When LiMgAgSi (space group F-43m) is calculated with r2SCAN+rVV10, the density ρ is 4.40 g/cc, the E_compound − E_competing phases is 95 meV per atom, the E_coh is 2.98 eV/atom and the DOS(EF) is 0.05 per eV per atom.
When the (11-22) Mn3N surface (space group P6322) is calculated with r²SCAN, the surface energy is 1.59 J/m^2.
When Hf3ScCsO8 (space group Cm) is calculated with r2SCAN0, the calculated minimum direct band gap is 7.28 eV, the density ρ is 7.52 g/cc and the E_compound − E_competing phases is 0 meV per atom.
We ran HSE06 on Be4AlPSe4 (space group Cmc21) and found that its E_f is -0.87 eV/atom.
We ran r²SCAN on Hg2GeTe4 (space group Pc) and found that its electronic dielectric permittivity εel (r2SCAN meta-GGA) is 12.39.
When Rb3NaLuTaO6 (space group C2) is calculated with r2SCANh, the E_f is -2.57 eV/atom.
We ran r²SCAN on the (112) HgMg4CaSi surface (space group P4/mmm) and found that its work function Φ is 3.56 eV.
When Dy2MoO6 (space group C2/c) is calculated with r2SCAN+U, the G is 59 GPa and the Young's modulus of elasticity is 154 GPa.
When KBaYMoO6 (space group F-43m) is calculated with HSE06, the calculated Eg is 3.17 eV.
When TaTiO4 (space group I41md) (double counting: following, bands: r2scan, kelvin: 600, wavelength: 633) is calculated with r2SCAN+DMFT at 600 K with no U on the anions, the DMFT reflectance at 633 nm is 18 %, the α_DMFT(λ = 633 nm) is 7.6 per μm, the photon energy at which an insulator's DMFT absorption coefficient reaches 5 μm⁻¹ is 1.8 eV and the DMFT solar absorptance of an insulating film 200 nm thick is 49 %.
When TlSbSe2 (space group P21/m) is calculated with r2SCAN+rVV10, the aa component of the lattice thermal conductivity tensor at 300 K (BTE with r2SCAN force constants) is 0.48 W m⁻¹ K⁻¹, the r2SCAN lattice thermal conductivity κL in the b direction at 300 K from the phonon Boltzmann equation is 1.05 W m⁻¹ K⁻¹, the lattice thermal conductivity along the c axis at 300 K (BTE, r2SCAN) is 0.36 W m⁻¹ K⁻¹, the mean free path above which phonons carry half of the heat at 300 K (Boltzmann transport, r²SCAN) is 6.4 nm, the direction-averaged phonon thermal conductivity of the isotopically pure crystal at 300 K from the Boltzmann transport equation with r2SCAN is 0.62 W m⁻¹ K⁻¹ and the 4ph scattering rate Γ_4ph normalised by the total rate for heat-carrying modes at 300 K (BTE with r2SCAN force constants) is 16.9 %.
When RaAs2O6 (space group C2) is calculated with r2SCAN+rVV10, the K0 is 55 GPa.